{"compound": "double-layer MoSSe with AbA BcB stacking order and Se-terminated outer surfaces (planes Se, Mo, S, S, Mo, Se)", "system": "P = 2 GPa along the layer normal, ABC notation starting at the bottom, uppercase for anion sites", "method": "r2SCAN+rVV10", "remark": "not checked against measurements", "electron transfer from the lower layer to the upper [×10¹² cm⁻²]": 3.35}